Relaxed structures from a DFT study of the reaction AsHC(CH3)3* → AsH2* + CH2C(CH3)2(g) (β-hydride elimination; the group's β H atom goes to the As atom that bore the alkyl) at the two atoms of one dimer (Si-AsHC(CH3)3 and Si-H) on otherwise H-covered Si(001)-2×1

They can include metastable forms and reference structures, such as a clean host or a free molecule. Learned potentials proposed many of the starting structures, and made any amorphous part.

A slab (AsC4H57Si112), relaxed in r2SCAN+rVV10 with the first 64 atoms held:
174
Lattice="15.3748 0 0 0 15.3748 0 0 0 27.5" pbc="T T F"
H 1.922 0.789 6
H 5.766 0.789 6
H 9.609 0.789 6
H 13.453 0.789 6
H 1.922 3.055 6
H 5.766 3.055 6
H 9.609 3.055 6
H 13.453 3.055 6
H 1.922 4.633 6
H 5.766 4.633 6
H 9.609 4.633 6
H 13.453 4.633 6
H 1.922 6.899 6
H 5.766 6.899 6
H 9.609 6.899 6
H 13.453 6.899 6
H 1.922 8.476 6
H 5.766 8.476 6
H 9.609 8.476 6
H 13.453 8.476 6
H 1.922 10.742 6
H 5.766 10.742 6
H 9.609 10.742 6
H 13.453 10.742 6
H 1.922 12.32 6
H 5.766 12.32 6
H 9.609 12.32 6
H 13.453 12.32 6
H 1.922 14.586 6
H 5.766 14.586 6
H 9.609 14.586 6
H 13.453 14.586 6
Si 1.922 1.922 6.968
Si 5.766 1.922 6.968
Si 9.609 1.922 6.968
Si 13.453 1.922 6.968
Si 1.922 5.766 6.968
Si 5.766 5.766 6.968
Si 9.609 5.766 6.968
Si 13.453 5.766 6.968
Si 1.922 9.609 6.968
Si 5.766 9.609 6.968
Si 9.609 9.609 6.968
Si 13.453 9.609 6.968
Si 1.922 13.453 6.968
Si 5.766 13.453 6.968
Si 9.609 13.453 6.968
Si 13.453 13.453 6.968
Si 0 1.922 8.327
Si 3.844 1.922 8.327
Si 7.687 1.922 8.327
Si 11.531 1.922 8.327
Si 0 5.766 8.327
Si 3.844 5.766 8.327
Si 7.687 5.766 8.327
Si 11.531 5.766 8.327
Si 0 9.609 8.327
Si 3.844 9.609 8.327
Si 7.687 9.609 8.327
Si 11.531 9.609 8.327
Si 0 13.453 8.327
Si 3.844 13.453 8.327
Si 7.687 13.453 8.327
Si 11.531 13.453 8.327
Si 3.878 0 9.685
Si 7.655 0 9.685
Si 11.564 0 9.684
Si 15.343 0 9.684
Si 3.88 3.845 9.686
Si 7.651 3.844 9.685
Si 11.558 3.843 9.682
Si 15.344 3.841 9.679
Si 3.88 7.687 9.688
Si 7.653 7.687 9.687
Si 11.559 7.687 9.685
Si 15.343 7.688 9.682
Si 3.882 11.53 9.686
Si 7.652 11.531 9.685
Si 11.561 11.533 9.68
Si 15.345 11.533 9.679
Si 1.923 -0.001 10.959
Si 9.61 0 10.959
Si 1.923 3.841 10.954
Si 9.603 3.847 10.96
Si 1.922 7.687 10.957
Si 9.605 7.688 10.965
Si 1.924 11.533 10.955
Si 9.607 11.532 10.956
Si 5.766 0 11.129
Si 13.453 -0.001 11.124
Si 5.768 3.85 11.137
Si 13.453 3.834 11.111
Si 5.768 7.686 11.137
Si 13.452 7.688 11.118
Si 5.769 11.524 11.137
Si 13.454 11.54 11.111
Si 1.923 1.922 12.274
Si 9.61 1.923 12.273
Si 1.919 5.761 12.268
Si 9.596 5.766 12.284
Si 1.921 9.612 12.269
Si 9.606 9.614 12.275
Si 1.923 13.452 12.275
Si 9.61 13.452 12.274
Si 5.767 1.923 12.532
Si 13.453 1.921 12.523
Si 13.452 5.753 12.5
Si 5.773 9.602 12.549
Si 13.453 9.622 12.502
Si 5.767 13.451 12.532
Si 13.453 13.453 12.525
Si 5.771 5.771 12.551
Si 0.095 5.754 13.747
Si 11.433 5.751 13.742
Si 0.096 9.62 13.747
Si 11.435 9.624 13.745
Si 0.108 1.921 13.765
Si 3.734 1.923 13.771
Si 7.8 1.922 13.77
Si 11.424 1.921 13.765
Si 3.724 5.766 13.771
Si 7.8 5.775 13.812
Si 3.727 9.607 13.773
Si 7.811 9.602 13.795
Si 0.108 13.453 13.765
Si 3.734 13.451 13.771
Si 7.8 13.451 13.771
Si 11.423 13.451 13.767
Si 10.866 7.686 14.935
Si 0.715 0 14.986
Si 3.124 -0.001 14.988
Si 8.409 -0.001 14.987
Si 10.817 -0.001 14.985
Si 0.71 3.845 14.984
Si 3.118 3.844 14.99
Si 8.416 3.836 14.999
Si 10.824 3.844 14.985
Si 0.666 7.687 14.952
Si 3.061 7.685 14.965
Si 8.464 7.696 15.034
Si 0.711 11.529 14.984
Si 3.12 11.529 14.991
Si 8.414 11.535 14.998
Si 10.822 11.529 14.99
H 5.824 6.481 16.273
H 0.14 7.687 16.35
H 11.415 7.683 16.325
H 0.179 0 16.379
H 3.657 0 16.383
H 7.876 0 16.382
H 11.354 0.001 16.379
H 0.169 3.849 16.375
H 3.652 3.845 16.386
H 7.897 3.812 16.399
H 11.367 3.851 16.376
H 3.506 7.68 16.381
H 5.686 9.063 16.447
H 0.171 11.524 16.376
H 3.654 11.528 16.387
H 7.881 11.549 16.393
H 11.366 11.525 16.38
C 5.864 6.44 17.366
As 8.382 7.973 17.393
C 5.725 8.96 17.536
H 6.435 5.553 17.648
H 8.841 6.538 17.627
H 4.838 6.309 17.727
H 4.693 8.93 17.9
H 6.197 9.858 17.944
C 6.473 7.7 17.959
C 6.507 7.598 19.483
H 7.073 6.724 19.815
H 5.486 7.498 19.867
H 6.95 8.486 19.938

A slab (AsH49Si112), relaxed in r2SCAN+rVV10 with the first 64 atoms held:
162
Lattice="15.3748 0 0 0 15.3748 0 0 0 27.5" pbc="T T F"
H 1.922 0.789 6
H 5.766 0.789 6
H 9.609 0.789 6
H 13.453 0.789 6
H 1.922 3.055 6
H 5.766 3.055 6
H 9.609 3.055 6
H 13.453 3.055 6
H 1.922 4.633 6
H 5.766 4.633 6
H 9.609 4.633 6
H 13.453 4.633 6
H 1.922 6.899 6
H 5.766 6.899 6
H 9.609 6.899 6
H 13.453 6.899 6
H 1.922 8.476 6
H 5.766 8.476 6
H 9.609 8.476 6
H 13.453 8.476 6
H 1.922 10.742 6
H 5.766 10.742 6
H 9.609 10.742 6
H 13.453 10.742 6
H 1.922 12.32 6
H 5.766 12.32 6
H 9.609 12.32 6
H 13.453 12.32 6
H 1.922 14.586 6
H 5.766 14.586 6
H 9.609 14.586 6
H 13.453 14.586 6
Si 1.922 1.922 6.968
Si 5.766 1.922 6.968
Si 9.609 1.922 6.968
Si 13.453 1.922 6.968
Si 1.922 5.766 6.968
Si 5.766 5.766 6.968
Si 9.609 5.766 6.968
Si 13.453 5.766 6.968
Si 1.922 9.609 6.968
Si 5.766 9.609 6.968
Si 9.609 9.609 6.968
Si 13.453 9.609 6.968
Si 1.922 13.453 6.968
Si 5.766 13.453 6.968
Si 9.609 13.453 6.968
Si 13.453 13.453 6.968
Si 0 1.922 8.327
Si 3.844 1.922 8.327
Si 7.687 1.922 8.327
Si 11.531 1.922 8.327
Si 0 5.766 8.327
Si 3.844 5.766 8.327
Si 7.687 5.766 8.327
Si 11.531 5.766 8.327
Si 0 9.609 8.327
Si 3.844 9.609 8.327
Si 7.687 9.609 8.327
Si 11.531 9.609 8.327
Si 0 13.453 8.327
Si 3.844 13.453 8.327
Si 7.687 13.453 8.327
Si 11.531 13.453 8.327
Si 3.876 0 9.684
Si 7.655 0 9.684
Si 11.564 0 9.684
Si 15.341 0 9.684
Si 3.876 3.844 9.684
Si 7.654 3.844 9.684
Si 11.564 3.843 9.683
Si 15.342 3.844 9.684
Si 3.876 7.687 9.684
Si 7.654 7.687 9.684
Si 11.564 7.687 9.684
Si 15.342 7.688 9.684
Si 3.877 11.531 9.684
Si 7.655 11.531 9.684
Si 11.565 11.532 9.683
Si 15.342 11.531 9.684
Si 1.922 0 10.958
Si 9.609 0 10.958
Si 1.922 3.844 10.959
Si 9.61 3.843 10.956
Si 1.922 7.687 10.959
Si 9.61 7.687 10.957
Si 1.922 11.531 10.959
Si 9.611 11.532 10.956
Si 5.765 0 11.126
Si 13.453 0 11.126
Si 5.765 3.844 11.126
Si 13.452 3.844 11.126
Si 5.765 7.687 11.126
Si 13.453 7.688 11.126
Si 5.766 11.53 11.126
Si 13.453 11.532 11.125
Si 1.921 1.922 12.274
Si 9.609 1.922 12.273
Si 1.922 5.766 12.275
Si 9.609 5.765 12.272
Si 1.923 9.609 12.275
Si 9.612 9.61 12.27
Si 1.922 13.453 12.274
Si 9.609 13.453 12.274
Si 5.765 1.922 12.527
Si 13.452 1.922 12.528
Si 5.764 5.766 12.527
Si 13.451 5.765 12.528
Si 5.765 9.608 12.528
Si 13.452 9.61 12.527
Si 5.765 13.452 12.527
Si 13.452 13.453 12.528
Si 0.109 1.922 13.768
Si 3.734 1.922 13.768
Si 7.796 1.922 13.766
Si 11.42 1.923 13.768
Si 0.107 5.764 13.767
Si 3.734 5.765 13.77
Si 7.796 5.766 13.763
Si 11.42 5.765 13.768
Si 0.108 9.61 13.766
Si 3.735 9.608 13.771
Si 7.801 9.608 13.761
Si 11.421 9.611 13.767
Si 0.109 13.452 13.767
Si 3.734 13.452 13.768
Si 7.796 13.452 13.767
Si 11.421 13.453 13.768
Si 0.718 0 14.987
Si 3.126 0 14.987
Si 8.403 0 14.987
Si 10.812 0 14.987
Si 0.717 3.844 14.988
Si 3.125 3.843 14.989
Si 8.402 3.845 14.985
Si 10.81 3.844 14.987
Si 0.711 7.687 14.985
Si 3.118 7.687 14.987
Si 8.397 7.686 14.989
Si 10.806 7.689 14.982
Si 0.718 11.531 14.987
Si 3.126 11.531 14.988
Si 8.403 11.529 14.987
Si 10.811 11.53 14.988
H 0.181 -0.001 16.38
H 3.661 0 16.381
H 7.867 0 16.38
H 11.347 0.001 16.381
H 0.18 3.843 16.382
H 3.66 3.843 16.383
H 7.865 3.839 16.379
H 11.344 3.846 16.382
H 0.177 7.687 16.379
H 3.641 7.687 16.386
H 11.332 7.689 16.381
H 0.182 11.529 16.381
H 3.661 11.532 16.382
H 7.865 11.53 16.379
H 11.348 11.529 16.382
H 6.152 7.618 16.77
As 7.587 7.844 17.225
H 7.789 6.359 17.479

A slab (AsH49Si112), relaxed in r2SCAN+rVV10 with the first 64 atoms held:
162
Lattice="15.3748 0 0 0 15.3748 0 0 0 27.5" pbc="T T F"
H 1.922 0.789 6
H 5.766 0.789 6
H 9.609 0.789 6
H 13.453 0.789 6
H 1.922 3.055 6
H 5.766 3.055 6
H 9.609 3.055 6
H 13.453 3.055 6
H 1.922 4.633 6
H 5.766 4.633 6
H 9.609 4.633 6
H 13.453 4.633 6
H 1.922 6.899 6
H 5.766 6.899 6
H 9.609 6.899 6
H 13.453 6.899 6
H 1.922 8.476 6
H 5.766 8.476 6
H 9.609 8.476 6
H 13.453 8.476 6
H 1.922 10.742 6
H 5.766 10.742 6
H 9.609 10.742 6
H 13.453 10.742 6
H 1.922 12.32 6
H 5.766 12.32 6
H 9.609 12.32 6
H 13.453 12.32 6
H 1.922 14.586 6
H 5.766 14.586 6
H 9.609 14.586 6
H 13.453 14.586 6
Si 1.922 1.922 6.968
Si 5.766 1.922 6.968
Si 9.609 1.922 6.968
Si 13.453 1.922 6.968
Si 1.922 5.766 6.968
Si 5.766 5.766 6.968
Si 9.609 5.766 6.968
Si 13.453 5.766 6.968
Si 1.922 9.609 6.968
Si 5.766 9.609 6.968
Si 9.609 9.609 6.968
Si 13.453 9.609 6.968
Si 1.922 13.453 6.968
Si 5.766 13.453 6.968
Si 9.609 13.453 6.968
Si 13.453 13.453 6.968
Si 0 1.922 8.327
Si 3.844 1.922 8.327
Si 7.687 1.922 8.327
Si 11.531 1.922 8.327
Si 0 5.766 8.327
Si 3.844 5.766 8.327
Si 7.687 5.766 8.327
Si 11.531 5.766 8.327
Si 0 9.609 8.327
Si 3.844 9.609 8.327
Si 7.687 9.609 8.327
Si 11.531 9.609 8.327
Si 0 13.453 8.327
Si 3.844 13.453 8.327
Si 7.687 13.453 8.327
Si 11.531 13.453 8.327
Si 3.876 0 9.684
Si 7.655 0 9.684
Si 11.564 0 9.684
Si 15.341 0 9.685
Si 3.876 3.844 9.684
Si 7.654 3.844 9.684
Si 11.565 3.843 9.683
Si 15.342 3.844 9.684
Si 3.876 7.687 9.684
Si 7.654 7.687 9.684
Si 11.565 7.687 9.684
Si 15.342 7.687 9.684
Si 3.876 11.531 9.684
Si 7.654 11.531 9.684
Si 11.564 11.531 9.684
Si 15.342 11.531 9.684
Si 1.922 0 10.959
Si 9.609 0 10.959
Si 1.922 3.844 10.958
Si 9.61 3.843 10.957
Si 1.922 7.687 10.959
Si 9.61 7.687 10.957
Si 1.922 11.531 10.959
Si 9.61 11.531 10.958
Si 5.765 0 11.126
Si 13.452 0 11.127
Si 5.765 3.844 11.125
Si 13.453 3.843 11.126
Si 5.764 7.687 11.125
Si 13.453 7.687 11.126
Si 5.765 11.531 11.126
Si 13.453 11.531 11.125
Si 1.922 1.922 12.274
Si 9.609 1.922 12.274
Si 1.923 5.766 12.275
Si 9.612 5.765 12.271
Si 1.922 9.609 12.275
Si 9.611 9.609 12.273
Si 1.921 13.453 12.274
Si 9.609 13.452 12.274
Si 5.765 1.922 12.527
Si 13.452 1.922 12.529
Si 5.763 5.766 12.526
Si 13.454 5.765 12.527
Si 5.763 9.609 12.526
Si 13.454 9.61 12.527
Si 5.765 13.453 12.527
Si 13.452 13.452 12.528
Si 0.109 1.922 13.768
Si 3.734 1.922 13.768
Si 7.796 1.923 13.767
Si 11.421 1.923 13.769
Si 0.11 5.765 13.767
Si 3.735 5.767 13.77
Si 7.797 5.769 13.758
Si 11.423 5.765 13.767
Si 0.109 9.609 13.767
Si 3.734 9.608 13.77
Si 7.795 9.606 13.761
Si 11.423 9.609 13.768
Si 0.109 13.452 13.768
Si 3.734 13.453 13.768
Si 7.795 13.453 13.767
Si 11.421 13.452 13.769
Si 0.718 0 14.987
Si 3.126 0 14.987
Si 8.404 0 14.987
Si 10.812 0 14.988
Si 0.718 3.844 14.987
Si 3.126 3.844 14.988
Si 8.402 3.848 14.983
Si 10.811 3.845 14.988
Si 0.717 7.687 14.986
Si 3.125 7.688 14.991
Si 8.401 7.687 14.987
Si 10.809 7.687 14.984
Si 0.718 11.531 14.988
Si 3.127 11.531 14.988
Si 8.402 11.528 14.984
Si 10.811 11.53 14.988
H 0.182 0 16.381
H 3.661 0.001 16.381
H 7.868 0 16.381
H 11.346 0 16.382
H 0.182 3.844 16.381
H 3.662 3.843 16.382
H 7.865 3.847 16.377
H 11.344 3.847 16.382
H 0.18 7.687 16.38
H 3.654 7.688 16.386
H 11.331 7.687 16.383
H 0.182 11.53 16.381
H 3.663 11.532 16.381
H 7.865 11.528 16.378
H 11.344 11.529 16.383
As 7.374 7.666 17.136
H 8.276 6.547 17.628
H 8.311 8.73 17.683
